titanium(III) nitride (TiN) | DFT-PBE (remark: doubtful: it includes the strain energy of another functional's geometry) | energy of formation: -1.73 eV/atom; vs measured: formation enthalpy = -336.6 kJ/mol, or -1.744 eV/atom (face-centred cubic, 298 K)
PbSiGe6 (Amm2) | DFT (LDA) | energy of formation: 0.14 eV/atom
Pd3Pt3SiGe2 (Pm, #6) | PET-OMat-S (machine-learned potential) | energy of formation: -0.54 eV/atom
In3Ga3As5P (Cm, #8) | MACE-MPA-0 (machine-learned potential) | energy of formation: -0.27 eV/atom
SnSiO4 (I41md, #109) | DFT-PBEsol | energy of formation: -2.17 eV/atom
Ga12Te9SeS2 (P31m, #157) | PBE+D3(BJ) | energy of formation: -0.36 eV/atom
HfSn3Zr4S16 (C2/m) | PBE+D3(BJ) | energy of formation: -1.18 eV/atom
Ta2NbVN4 (P3m1, #156) | DFT (r2SCAN) (remark: doubtful: it includes the strain energy of another functional's geometry) | energy of formation: -1.22 eV/atom